Calculated properties

- Sc6O (space group P-31m), neutral O vacancy, 28-atom cell, Sc-rich: WC (remark: doubtful: it includes the strain energy of another functional's geometry) formation energy 0.03 eV
- In7GaP4As4 (space group Pmm2), neutral antisite In on the P sublattice (InP) (next to 1 Ga and 3 In), 32-atom cell, from the pure elements: rMS-RPBEl (remark: doubtful: it includes the strain energy of another functional's geometry) formation energy 2.22 eV
- TaNbC (space group P3m1), neutral C-site vacancy (VC), 27-atom cell, from the pure elements: r²SCAN formation energy 3.21 eV
- In3GaAs4 (space group P-4m2), neutral As interstitial, 32-atom cell, from the pure elements: DFT-LDA (remark: doubtful: it includes the strain energy of another functional's geometry) formation energy 2.31 eV
- In3GaAs3Sb (space group P1), neutral In-on-Sb antisite, 32-atom cell, from the pure elements: HSE (remark: doubtful: it includes the strain energy of another functional's geometry) formation energy 1.61 eV
- BaThP2O8 (space group C2/c), neutral O-site vacancy (VO) (site 3 of 4), 48-atom cell, from the pure elements: GGA-PBEsol (remark: doubtful: the cell isn't fully relaxed) formation energy 4.74 eV
- Ir7Al (space group Fm-3m), neutral Ir-site vacancy (VIr) (next to 12 Ir), 32-atom cell, Al-rich: HSE (remark: doubtful: it includes the strain energy of another functional's geometry) formation energy 2.75 eV
- Hf2Nb2CN3 (space group P2/m), neutral C-site vacancy (VC), 32-atom cell, from the pure elements: r²SCAN formation energy 1.54 eV